The initial uptake of MoOCl4 with no inhibitor on bare Mo(110) versus α-cristobalite SiO2(101) with 4.9 Cl per nm² (precursor at 10 Pa) was studied in transition-state theory on r2SCAN+rVV10 (no better than guessing on published processes) (remark: this method missed its lab check on sticking probabilities; first steps on ideal surfaces, not a film's selectivity; the limits are for a further step that takes 1 s or no time; this approach missed its lab check on selectivity; uptake on Mo(110) may be too high), where its lower limit of log10 of the uptake rate on Mo(110) over that on chlorinated cristobalite (250 °C) equals 15.2, its lower limit of log10 of the uptake rate on Mo(110) over that on chlorinated cristobalite (400 °C) equals 13.0, its lower limit of log10 of the uptake rate on Mo(110) over that on chlorinated cristobalite (550 °C) equals 11.5, its upper limit of log10 of the uptake rate on Mo(110) over that on chlorinated cristobalite (250 °C) equals 16.8, its upper limit of log10 of the uptake rate on Mo(110) over that on chlorinated cristobalite (400 °C) equals 17.0 and its upper limit of log10 of the uptake rate on Mo(110) over that on chlorinated cristobalite (550 °C) equals 17.0.